First-principles data

Within r2SCAN+D4, SiO2 (P21/c) (-0.75% biaxial strain in the (100) plane) is found to have a theoretical band-gap energy of 6.40 eV. As measured, unstrained SiO2 (quartz, P3121) has a band gap of 9.0 eV (approximate).
TaRh (P21/m) was studied in r2SCAN+SOC, where its theoretical band-gap energy equals 0.00 eV. Experiment gives TaRh (phase not stated) a band gap of 0 eV (a metal, no gap).
Within GW (G0W0@r2SCAN), Sc2GaAl2N5 (R3m) is found to have a theoretical band-gap energy of 1.91 eV.
ScCu4Ga (F-43m) was studied in TM, where its theoretical band-gap energy equals 0.00 eV.
Within HSEsol, BaSr3Ni4Si4 (I4mm) is found to have a theoretical band-gap energy of 0.00 eV.
BaMg5P4 (P-3m1) (+2.25% [1-100] uniaxial strain) was studied in DFT (r2SCAN), where its theoretical band-gap energy equals 1.17 eV.
Within HSEsol, Zn2NiCu (P4/mmm) is found to have a theoretical band-gap energy of 0.00 eV.
YMoB4 (P6/mmm) was studied in hybrid DFT (HSE06), where its theoretical band-gap energy equals 0.00 eV. In experiments on YMoB4 (Pbam), the band gap is 0.28 eV (resistivity vs temperature).
zinc-blende MgSe (F-43m) (+3% (001) biaxial strain, out-of-plane dimension fixed) was studied in DFT (LDA), where its theoretical band-gap energy equals 2.25 eV. Experimentally, unstrained MgSe (zincblende, F-43m) has a band gap of 4.0 eV.
Within rVV10, OF2 (I41/amd) (remark: doubtful: two programs disagree under rVV10) is found to have a theoretical band-gap energy of 2.40 eV.
HfPtSe3Te (P3m1) was studied in HSE06+D3(BJ), where its theoretical band-gap energy equals 0.00 eV.
Within DD-r2SCANH+SOC, Mg2Al3GaO8 (Cm) is found to have a theoretical band-gap energy of 8.14 eV.
CsKMnF2Cl4 (I-4m2) was studied in PBEsol+DMFT, where its theoretical band-gap energy equals 1.76 eV.
Within r2SCAN+SOC, Mo5IrAl2 (P-4m2) is found to have a theoretical band-gap energy of 0.00 eV.
ordered In0.625Ga0.375Sb (I-4m2) was studied in DFT (r2SCAN), where its theoretical band-gap energy equals 0.00 eV.
BaGaAlSe4 (P4/nbm) was studied in DD-r2SCANH, where its theoretical band-gap energy equals 3.53 eV.